Simulation summary

At the hybrid DFT (HSE06) level, NbIrIn (P$\bar{6}$2m) shows a mean density of states in a window of roughly ±0.2 eV centred on E$_{F}$ of 0.309 states/eV per atom.